GaN (space group P63mc) doped with 2.7×10²¹ cm⁻³ Mg (6.25% of the Ga sublattice), neutral dopants arranged periodically, fixed undoped r2SCAN cell, without spin-orbit interaction by LAK on r²SCAN geometries (remark: not checked against measurements) => Mg character of the CBM 0.4 %, CB edge exchange splitting (minority spin minus majority spin) 0.016 eV